Simulation summary

h-BN in P63/mmc (+3% biaxial strain in the (0001) plane) was studied in rev-vdW-DF2, where its effective mass of electrons equals 0.52 m_0.
Br8Cd3Sn in P-6m2 was studied in rev-vdW-DF2, where its effective mass of electrons equals 0.36 m_0.